formula & symmetry & case & theory & one-dimensional root-mean-square displacement of tin at 298 K from r2SCAN [angstrom] \\
\hline
Rh4SnB2 & I4/mcm & element: Sn & r²SCAN, harmonic & 0.071 \\